Computed values

r2SCAN predicts that Hf6ZnBi2 (P-62m) has a K_0 of 115 GPa.
r2SCAN predicts that YTiCo (P4/nmm) has a K_0 of 93 GPa.
r2SCAN predicts that tetragonal Ge1 Si2 Ta5 (I4/mcm) has a K_0 of 225 GPa.
r2SCAN predicts that monoclinic Mo1 Si4 W1 (C2/m) has a K_0 of 227 GPa.